Crystal & Space group & System & Method & Remark & Result \\
\hline
CuPt-type AgPt & - & - & DFT (PBEsol) & doubtful & density of electronic states g(E) within roughly 0.4 eV on either side of the Fermi level 0.477 states/eV per atom \\
ordered NbSe$_{1.5}$Te$_{0.5}$ & P3m1 & under +1% of biaxial strain in the (0001) plane & PBE+D3(BJ) & doubtful & density of electronic states g(E) within roughly 0.4 eV on either side of the Fermi level 0.733 states/eV per atom \\
D03 Cu3Al & Fm-3m & Ni substituting for Cu (next to 4 Al and 4 Cu), 1 in 24 & DFT-LDA & doubtful: the k-mesh, or the interpolation on it, may be too coarse & density of electronic states g(E) within roughly 0.4 eV on either side of the Fermi level 0.273 states/eV per atom \\
Au$_{3}$Cu$_{3}$In$_{2}$Sn & P3m1 & - & PBE+D3(BJ) & - & density of electronic states g(E) within roughly 0.4 eV on either side of the Fermi level 0.342 states/eV per atom \\
RhCd2 & P4/mmm & under -0.8% of biaxial strain in the (001) plane & DFT-LDA & - & density of electronic states g(E) within roughly 0.4 eV on either side of the Fermi level 0.368 states/eV per atom \\
O$_{6}$ReW & Pmma & N replacing O (site 5 of 5), 1 in 24 & DFT (PBEsol) & - & density of electronic states g(E) within roughly 0.4 eV on either side of the Fermi level 0.140 states/eV per atom \\
GaInSe$_{3}$ & - & Pb replacing In in a sheet, 25% Pb & DFT (PBE) & - & density of electronic states g(E) within roughly 0.4 eV on either side of the Fermi level 0.135 states/eV per atom \\
ordered W$_{0.5}$Mo$_{0.5}$Te$_{2}$ & - & 2D form & DFT (r2SCAN) & - & density of electronic states g(E) within roughly 0.4 eV on either side of the Fermi level 0.197 states/eV per atom \\
B$_{2}$Ru$_{3}$Y & P6/mmm & neutral Y-site vacancy, 36-atom cell & DFT (PBEsol) & - & density of electronic states g(E) within roughly 0.4 eV on either side of the Fermi level 0.763 states/eV per atom \\
CGe$_{3}$Si$_{4}$ & Amm2 & P replacing C, 1 in 4 & DFT (PBE) & - & density of electronic states g(E) within roughly 0.4 eV on either side of the Fermi level 0.128 states/eV per atom \\
Laves phase Bi$_{2}$K & - & - & optB86b-vdW & doubtful: the k-mesh, or the interpolation on it, may be too coarse & density of electronic states g(E) within roughly 0.4 eV on either side of the Fermi level 0.279 states/eV per atom \\
khatyrkite (Al$_{2}$Cu) & - & neutral Cu-site vacancy, 24-atom cell & PBE+D3(BJ) & - & density of electronic states g(E) within roughly 0.4 eV on either side of the Fermi level 0.363 states/eV per atom \\
C$_{2}$TaV & P4/mmm & neutral vanadium on the Ta site, 32-atom cell & DFT (PBEsol) & - & density of electronic states g(E) within roughly 0.4 eV on either side of the Fermi level 0.487 states/eV per atom \\
CGe$_{3}$Si$_{3}$Sn & Pmm2 & neutral Sn on the Si site (next to 2 C), 32-atom cell & DFT (r2SCAN) & - & density of electronic states g(E) within roughly 0.4 eV on either side of the Fermi level 0.140 states/eV per atom \\
HfNbAl6 & C2/m & Fe substituting for Al (next to 8 Al, 3 Hf and 1 Nb), 1 in 18 & DFT (PBE) & - & density of electronic states g(E) within roughly 0.4 eV on either side of the Fermi level 0.388 states/eV per atom; spin polarization near E$_{F}$ -2.57 %; total spin magnetic moment of the cell 2.405 μB; max. atomic spin moment m$_{s}$ 2.361 μB \\
CsCl-type RuTi & - & neutral Ru-site vacancy, 32-atom cell & DFT-LDA & - & density of electronic states g(E) within roughly 0.4 eV on either side of the Fermi level 0.394 states/eV per atom \\
N$_{2}$SbTh$_{2}$ & I4/mmm & Bi replacing Sb, under -2% of biaxial strain in the (001) plane, 1 in 5 & r²SCAN+SOC & - & density of electronic states g(E) within roughly 0.4 eV on either side of the Fermi level 0.201 states/eV per atom \\
D0c AlPt$_{3}$ & - & - & DFT (PBEsol) & - & density of electronic states g(E) within roughly 0.4 eV on either side of the Fermi level 0.526 states/eV per atom \\
LiPtSc$_{2}$ & Fm$\bar{3}$m & Y replacing Sc, 1 in 16 & DFT (PBEsol) & - & density of electronic states g(E) within roughly 0.4 eV on either side of the Fermi level 0.662 states/eV per atom \\
AsPPd$_{2}$Sr & P4mm & - & PW91 & - & density of electronic states g(E) within roughly 0.4 eV on either side of the Fermi level 0.394 states/eV per atom \\
BaK & Pm$\bar{3}$m & - & optB88-vdW & - & density of electronic states g(E) within roughly 0.4 eV on either side of the Fermi level 1.132 states/eV per atom; intraband plasma frequency ω$_{p}$ (isotropic average) 3.215 eV; orientation-averaged ρλ product 24.30 10⁻¹⁶ Ω m² \\
CuPtTe$_{2}$ & P4/mmm & - & LAK & - & density of electronic states g(E) within roughly 0.4 eV on either side of the Fermi level 0.496 states/eV per atom \\
PtSTe & Cm & - & DFT (PBEsol) & - & density of electronic states g(E) within roughly 0.4 eV on either side of the Fermi level 0.297 states/eV per atom \\
C$_{3}$Hf$_{2}$Ti & P$\bar{3}$m1 & N replacing C (next to 3 Hf and 3 Ti), 1 in 12 & PW91 & - & density of electronic states g(E) within roughly 0.4 eV on either side of the Fermi level 0.170 states/eV per atom \\
CoNi2Si6 & Immm & Al substituting for Si (next to 2 Co and 2 Ni), 1 in 24 & DFT (PBEsol) & - & density of electronic states g(E) within roughly 0.4 eV on either side of the Fermi level 0.173 states/eV per atom \\
InPPd$_{5}$ & P4/mmm & neutral native P interstitial, 28-atom cell & WC & - & density of electronic states g(E) within roughly 0.4 eV on either side of the Fermi level 0.390 states/eV per atom \\
MoMn2Si & Fm-3m & - & DFT (PBEsol) & doubtful & density of electronic states g(E) within roughly 0.4 eV on either side of the Fermi level 0.500 states/eV per atom \\
CaCuMgS$_{3}$ & P$\bar{6}$2m & - & BLYP & doubtful & density of electronic states g(E) within roughly 0.4 eV on either side of the Fermi level 0.548 states/eV per atom \\
CSi$_{5}$ & Imm2 & neutral C-site vacancy, 30-atom cell & GFN1-xTB (tight binding) & doubtful: the average over energy may be far from the value at the Fermi level itself, and can even change the other way & density of electronic states g(E) within roughly 0.4 eV on either side of the Fermi level 0.166 states/eV per atom \\
ordered Sn$_{0.25}$Si$_{0.25}$Ge$_{0.5}$ & P3m1 & In replacing Sn, 25% In & DFT (PBEsol) & - & density of electronic states g(E) within roughly 0.4 eV on either side of the Fermi level 0.148 states/eV per atom \\
MoS$_{2}$Te$_{2}$V & P3m1 & neutral Mo on the vanadium site, 24-atom cell & DFT (r2SCAN) & doubtful & density of electronic states g(E) within roughly 0.4 eV on either side of the Fermi level 0.255 states/eV per atom; spin polarization near E$_{F}$ -39.88 % \\
Nb2GaC & P63/mmc & - & DFT-LDA & - & density of electronic states g(E) within roughly 0.4 eV on either side of the Fermi level 0.385 states/eV per atom \\